DFT results

zircon (ZrSiO₄), P-on-Zr substitution (P_Zr)
functional: HSE06
shortest P–O bond length, q = +1: 1.62 Å
off-center distance of the P dopant, charge state +1: 0.86 Å
shortest P–O bond length, q = -1: 1.71 Å
off-center distance of the P dopant, charge state -1: 0.60 Å
shortest P–O bond length, q = -2: 1.78 Å
off-center distance of the P dopant, charge state -2: 0.42 Å

LiNbO3-type LiTaO₃, P-on-O substitution (P_O)
functional: r²SCAN
shortest P–O bond length, q = +7: 1.53 Å
off-center distance of the P dopant, charge state +7: 2.09 Å
shortest P–O bond length, q = +5: 1.52 Å
off-center distance of the P dopant, charge state +5: 1.42 Å
shortest P–O bond length, q = +3: 1.62 Å
off-center distance of the P dopant, charge state +3: 1.38 Å